compound; symmetry; theory; result
rhombohedral Y6UO12; R-3; r²SCAN; "wave-like tunneling fraction of the lattice thermal conductivity at 300 K from the Boltzmann transport equation with r2SCAN 10 %; κ_L,max/κ_L,min (r2SCAN, 300 K) 1.3; κ_lat along the lowest-conductivity axis (T = 300 K, r²SCAN) 4.54 W m⁻¹ K⁻¹; mean relative phonon linewidth at 300 K (r2SCAN) 2.1 %; LTC in the direction of easiest heat flow at 300 K from the phonon Boltzmann equation at the r2SCAN level 5.79 W m⁻¹ K⁻¹; κ-weighted median phonon MFP (r2SCAN, BTE, 300 K) 48.3 nm"
Li3SrCuN2; I41md; Boltzmann equation in r²SCAN; "wave-like tunneling fraction of the lattice thermal conductivity at 300 K from the Boltzmann transport equation with r2SCAN 9 %; average κ_L at 300 K (BTE, r2SCAN) 7.31 W m⁻¹ K⁻¹; κ_L,max/κ_L,min (r2SCAN, 300 K) 3.7; κ_lat along the lowest-conductivity axis (T = 300 K, r²SCAN) 2.63 W m⁻¹ K⁻¹; mean relative phonon linewidth at 300 K (r2SCAN) 2.1 %"
LiRhF4; I41md; r²SCAN; "wave-like tunneling fraction of the lattice thermal conductivity at 300 K from the Boltzmann transport equation with r2SCAN 6 %; κ_L,max/κ_L,min (r2SCAN, 300 K) 1.2; κ_lat along the lowest-conductivity axis (T = 300 K, r²SCAN) 4.56 W m⁻¹ K⁻¹; mean relative phonon linewidth at 300 K (r2SCAN) 3.1 %; LTC in the direction of easiest heat flow at 300 K from the phonon Boltzmann equation at the r2SCAN level 5.59 W m⁻¹ K⁻¹; κ-weighted median phonon MFP (r2SCAN, BTE, 300 K) 20.0 nm"
rhombohedral Th3P2N2; R-3m; r²SCAN; "wave-like tunneling fraction of the lattice thermal conductivity at 300 K from the Boltzmann transport equation with r2SCAN 1 %; anisotropy factor κ_lat(max)/κ_lat(min) at T = 300 K from the BTE with the r2SCAN meta-GGA 1.96; 300 K lattice thermal conductivity (LTC) in the lowest-κ direction from r2SCAN Boltzmann transport calculations 7.47 W m⁻¹ K⁻¹; average relative linewidth ⟨Γ/ω⟩ at 300 K from the r2SCAN phonon Boltzmann equation 1.0 %; LTC in the direction of easiest heat flow at 300 K from the phonon Boltzmann equation at the r2SCAN level 14.66 W m⁻¹ K⁻¹; κ-weighted median phonon MFP (r2SCAN, BTE, 300 K) 66.0 nm"
monoclinic Na3AgSn2O6; C2/m; r²SCAN; "wave-like tunneling fraction of the lattice thermal conductivity at 300 K from the Boltzmann transport equation with r2SCAN 14 %; anisotropy factor κ_lat(max)/κ_lat(min) at T = 300 K from the BTE with the r2SCAN meta-GGA 1.93; 300 K lattice thermal conductivity (LTC) in the lowest-κ direction from r2SCAN Boltzmann transport calculations 1.77 W m⁻¹ K⁻¹; mean relative phonon linewidth at 300 K (r2SCAN) 3.8 %; LTC in the direction of easiest heat flow at 300 K from the phonon Boltzmann equation at the r2SCAN level 3.41 W m⁻¹ K⁻¹; κ-weighted median phonon MFP (r2SCAN, BTE, 300 K) 12.5 nm"
gamma-lithium phosphate; -; Boltzmann equation in r²SCAN; "wave-like tunneling fraction of the lattice thermal conductivity at 300 K from the Boltzmann transport equation with r2SCAN 5 %; average lattice thermal conductivity at 300 K (r2SCAN) 12.52 W m⁻¹ K⁻¹; anisotropy factor κ_lat(max)/κ_lat(min) at T = 300 K from the BTE with the r2SCAN meta-GGA 1.28; 300 K lattice thermal conductivity (LTC) in the lowest-κ direction from r2SCAN Boltzmann transport calculations 10.60 W m⁻¹ K⁻¹; average relative linewidth ⟨Γ/ω⟩ at 300 K from the r2SCAN phonon Boltzmann equation 1.6 %"
trigonal CaIr2P2; P3_221; r²SCAN; "wave-like tunneling fraction of the lattice thermal conductivity at 300 K from the Boltzmann transport equation with r2SCAN 3 %; anisotropy factor κ_lat(max)/κ_lat(min) at T = 300 K from the BTE with the r2SCAN meta-GGA 1.63; 300 K lattice thermal conductivity (LTC) in the lowest-κ direction from r2SCAN Boltzmann transport calculations 4.05 W m⁻¹ K⁻¹; average relative linewidth ⟨Γ/ω⟩ at 300 K from the r2SCAN phonon Boltzmann equation 1.0 %; LTC in the direction of easiest heat flow at 300 K from the phonon Boltzmann equation at the r2SCAN level 6.62 W m⁻¹ K⁻¹; κ-weighted median phonon MFP (r2SCAN, BTE, 300 K) 53.6 nm"
RaF2; Fm-3m; r²SCAN; "wave-like tunneling fraction of the lattice thermal conductivity at 300 K from the Boltzmann transport equation with r2SCAN 1 %; anisotropy factor κ_lat(max)/κ_lat(min) at T = 300 K from the BTE with the r2SCAN meta-GGA 1.00; 300 K lattice thermal conductivity (LTC) in the lowest-κ direction from r2SCAN Boltzmann transport calculations 8.63 W m⁻¹ K⁻¹; average relative linewidth ⟨Γ/ω⟩ at 300 K from the r2SCAN phonon Boltzmann equation 2.4 %; LTC in the direction of easiest heat flow at 300 K from the phonon Boltzmann equation at the r2SCAN level 8.63 W m⁻¹ K⁻¹; κ-weighted median phonon MFP (r2SCAN, BTE, 300 K) 64.1 nm"
perovskite TbRhO3; -; Boltzmann equation in r²SCAN; "wave-like tunneling fraction of the lattice thermal conductivity at 300 K from the Boltzmann transport equation with r2SCAN 7 %; average lattice thermal conductivity at 300 K (r2SCAN) 5.52 W m⁻¹ K⁻¹; anisotropy factor κ_lat(max)/κ_lat(min) at T = 300 K from the BTE with the r2SCAN meta-GGA 1.24; 300 K lattice thermal conductivity (LTC) in the lowest-κ direction from r2SCAN Boltzmann transport calculations 5.09 W m⁻¹ K⁻¹; mean relative phonon linewidth at 300 K (r2SCAN) 2.1 %"